Computed values

Crystal & Symmetry & System & Functional & C_Q(⁶⁹Ga) [MHz] & η & Atomic spin population (Voronoi partitioning) [electrons] & N_s↑ − N_s↓ in the atom's PAW sphere [electrons] & net p-electron spin within the atom's projector augmented-wave sphere [electrons] & d-orbital spin population in the atom's PAW sphere [electrons] \\
\hline
wurtzite GaN & P63mc & Mn on Ga's site next to interstitial Be, charge +2, spin 2, about Cs symmetry, nucleus: Ga with 4 N at 1.94 to 1.95 Å, 3.18 Å from the atom with the most spin, mean of 2 alike & HSE06 hybrid DFT & 3.55 & 0.70 & 0.010 & 0.003 & 0.005 & 0.002 \\